Calculations on Ba₂Zn₄Sn₃Ge [P4̄m2] with r²SCAN yield a real part ε_1 of the complex permittivity for 633 nm light of 8.2 and an absorptive part ε_2 of the complex permittivity for 633 nm light of 23.
Calculations on Mg3RhIn [C2/m] with r²SCAN yield a Rh 4d orbital occupancy per atom of 8.9, an E_F-referenced center of mass of the occupied Rh 4d partial DOS of -2.02 eV, an In 5s orbital occupancy per atom of 1.4, an E_F-referenced center of mass of the occupied In 5s partial DOS of -5.84 eV, an In 5p orbital occupancy per atom of 3.1 and an E_F-referenced center of mass of the occupied In 5p partial DOS of -2.49 eV.
With r²SCAN, we obtain for Zn6Ga5 [C2/m] a mean atomic volume of 16.6 Å^3/atom.
With r²SCAN, we obtain for 6H-ZnSe [P6₃mc] a m* of holes parallel to the (001) plane of 0.93 mₑ and a m*_h,∥c of 1.1 mₑ. As measured, ZnSe (zincblende, F-43m) has a hole mass of 0.6 m_e (300 K).